Calculated properties

RPBE on rescaled rev-vdW-DF2 geometries predicts that inward migration of F at the mixed Mo/Si-terminated (110) surface of tetragonal MoSi₂ (the most weakly bound atom of an adsorbed layer of 9.3 F atoms/nm² (5 per cell), with the others left on the surface, from its most stable site on the surface to that 2.15 to 4.3 Å deep) (remark: not checked against measurements; metastable, as a structure with a displaced host atom lies lower; a lower route may have been missed; the saddle leads to a state with another adatom moved; not the effective barrier, as the route passes a lower minimum that would trap the atom) has an energy of the saddle point relative to the starting site (without zero-point energy) of 4.76 eV. PW6B95-D3(BJ)//ωB97X-D3(BJ) gives the protolytic elimination of HCl from RuHCl₃ + H₂ to form RuH₂Cl₂ in the gas phase (remark: the same calculation in ωB97M-V missed its lab check on transition metals' reaction enthalpies; a ground state's spin is unsure) a reaction enthalpy at 298 K of 0.5 kJ/mol. RPBE//rev-vdW-DF2 gives the reaction SiH3Cl* → SiH3* + Cl* on Ru/Si-terminated CsCl-type RuSi(110) precovered with 14.4 Si per nm² (0.97 nm² cell) an energy of the transition state relative to the gas-phase reactant of 1.21 eV. LAK + Landauer transport gives Ag impurity at the fcc Rh Σ9 (114)[11̄0] symmetric tilt GB (substituting for Rh, 3.26 solute atoms per nm²) (remark: the same calculation in r2SCAN missed its lab check on pure metals' clean boundaries; may not be converged) a specific resistance added to the clean boundary's of 0.158 fΩ m², a specific resistance of 0.557 fΩ m², a mean electron reflection probability of 57.1 % and a Landauer conductance per area of 1.025 ×10¹⁵ S/m². r²SCAN predicts that the hcp Ru(0001) / AlNi-terminated Cmmm Ni5Al3(001) junction (listed from the bottom up, matched at 15:4 surface cells, strained by up to 2.7%, each crystal's close-packed rows turned from the last one's by 14°) (remark: an idealized interface) has an interlayer spacing (between the lower Ru and the upper Ni5Al3) of 2.18 Å, a shortest Ru-Al distance (between the lower Ru and the upper Ni5Al3) of 2.42 Å and a shortest Ru-Ni distance (between the lower Ru and the upper Ni5Al3) of 2.46 Å. r2SCAN ΔSCF predicts that Mg on Zr's site next to Mg on Zr's site in monoclinic ZrO2 (P21/c) (charge -2, atom: O with 1 O at 1.49 Å, 1 Mg at 2.04 Å and 1 Zr at 2.23 Å, 2.0 Å from the defect) (remark: such values missed their lab check) has a core-level O 1s binding-energy shift (relative to the same site in the perfect crystal) of 1.87 eV, a core-level O 1s binding-energy shift (relative to the mean over O's sites in the perfect crystal) of 1.64 eV, an initial-state part of the O 1s shift (relative to the same site in the perfect crystal) of 1.55 eV and a final-state (screening) part of the O 1s shift (relative to the same site in the perfect crystal) of 0.32 eV. r2SCAN-D4/SMD//B3LYP-D4 gives the aqueous cleavage of the Si-O bond of Si(OH)2F-OSiH3 (a cluster model of SiO2) by water (4 further explicit waters, in pure water, associative path) (remark: this method missed its lab check; the change with temperature is unreliable) a log10 of the Eyring rate per bond in s⁻¹ (80 °C, in pure water) of 4.0 and a log10 of the Eyring rate per bond in s⁻¹ (160 °C, in pure water) of 3.8. RPBE//rev-vdW-DF2 gives the reaction Si3H8* → SiH3SiHSiH3* + H* on Ni/Si-terminated NiSi(111) precovered with 1.9 acac per nm² (1.54 nm² cell, acac: acetylacetonate) a reverse activation barrier from the separately adsorbed products of 1.21 eV.